When YFe4Ga in F-43m is calculated with DFT-r2SCAN, the reflectance (450 nm) is 51 %, the reflectance (550 nm) is 58 %, the reflectance (633 nm) is 52 % and the reflectance (650 nm) is 51 %.
When Y4BiTeSe2 in P2/m is calculated with r²SCAN+rVV10, the reflectance (450 nm) is 28 %, the reflectance (550 nm) is 27 %, the reflectance (633 nm) is 34 % and the reflectance (650 nm) is 35 %.
When La2YMgN in P4/mmm is calculated with r²SCAN+rVV10, the reflectance (450 nm) is 50 %, the reflectance (550 nm) is 56 %, the reflectance (633 nm) is 55 % and the reflectance (650 nm) is 55 %.
When Ca3PtGa3Si2 in P-62m is calculated with DFT-r2SCAN, the reflectance (450 nm) is 55 %, the reflectance (550 nm) is 56 %, the reflectance (633 nm) is 53 % and the reflectance (650 nm) is 53 %.
We ran DFT-r2SCAN on DyOs2Si2 in I4/mmm and found that its reflectance (450 nm) is 37 %, its reflectance (550 nm) is 37 %, its reflectance (633 nm) is 40 % and its reflectance (650 nm) is 44 %.
When Ta7B4C4 in Immm is calculated with DFT-r2SCAN, the reflectance (450 nm) is 56 %, the reflectance (550 nm) is 55 %, the reflectance (633 nm) is 53 % and the reflectance (650 nm) is 53 %.
When CaZn4Al2 in I4/mmm is calculated with DFT-r2SCAN, the reflectance (450 nm) is 75 %, the reflectance (550 nm) is 74 %, the reflectance (633 nm) is 73 % and the reflectance (650 nm) is 73 %.
When Sr3Au2Zn9 in Immm is calculated with DFT-r2SCAN, the reflectance (450 nm) is 64 %, the reflectance (550 nm) is 61 %, the reflectance (633 nm) is 68 % and the reflectance (650 nm) is 69 %.